First-principles data

crystal; space group; case; functional; result; experimental value
ScAu2; I4/mmm, No. 139; -; DFT-PBEsol; "single-crystal elastic constant C13 102.0 GPa; single-crystal elastic constant C33 259.7 GPa; single-crystal elastic constant C44 63.97 GPa; Poisson's ratio (Voigt–Reuss–Hill average) 0.331"; -
cubic barium metastannate; -; at 20 GPa; DFT-PBEsol; calculated electronic band gap 2.14 eV; BaSnO3 (perovskite, Pm-3m) at ambient pressure: band gap = 3.1 eV